| crystal | symmetry | system | functional | remark | result | expt. |
|---|---|---|---|---|---|---|
| InAl2AsSb2 | P3m1 | (11-20) surface plane, 4.4 Å thick | DFT (PBE) | - | average nearest-neighbor distance ⟨d_NN⟩ 2.583 angstrom; distance between the top and bottom atomic planes of the slab 3.232 angstrom; shortest interatomic distance 2.426 angstrom | - |
| trigonal Te | P3121 | (0001) surface plane, 11.9 Å thick | PET-OMat-S (machine-learned potential) | - | surface energy 0.3 J/m^2 | - |
| monoclinic ZrO2 | - | (010) surface plane, 5.2 Å thick | DFT-LDA | doubtful: the cell's symmetry or starting geometry may have kept it from a lower structure | electron affinity 1.8 eV | ZrO2 (phase not stated): electron affinity = 2.4 eV |
| TiPdGe | P31m | Al substituting for Ge (next to 3 Pd and 6 Ti), 1 in 9 | DFT (PBE) | - | density of states N(E) averaged over approximately E_F ± 0.4 eV 0.702 states/eV per atom | - |
| In4AlGaAs6 (indium aluminum gallium arsenide) | Cm | (010) surface plane, 18.9 Å thick | DFT (PBEsol) | - | IP 4.9 eV | - |
| Mg2CdO3 (magnesium cadmium oxide) | Immm | (010) surface plane, 4.4 Å thick | DFT (PBE) | doubtful: it includes the strain energy of another functional's geometry | surface energy 0.6 J/m^2 | - |
| NaSbTe2 | R-3m | - | DFT (PBEsol) | - | a 4.357 angstrom; c 22.53 angstrom | - |
| Pt-Ag-Mg-Pb compound Pt4Ag4Mg3Pb | Pmm2 | - | DFT-LDA | - | formation enthalpy -0.2 eV atom⁻¹ | - |
| LiH (lithium hydride) | R-3m | Mn atom occupying a Li lattice site (Mn_Li), -2.4% (111) epitaxial strain, dopant fraction 1/27 | DFT (PBEsol) | - | a 2.747 angstrom; average distance from the dopant site to its 6 nearest neighbors 1.711 angstrom; ΔV_atom/V_atom -0.634 % | - |
| gamma-CuCl | - | (110) surface plane, 9.4 Å thick | r2SCAN meta-GGA | - | IP 5.3 eV | - |
| NaAgCO3 | P63/mmc | - | DFT (PBE) | - | formation enthalpy -1.2 eV atom⁻¹ | - |
| Ga3PAs2 | Imm2 | (010) surface plane, 11.8 Å thick | HSE06@PBE | - | theoretical lowest direct bandgap 2.056 eV | - |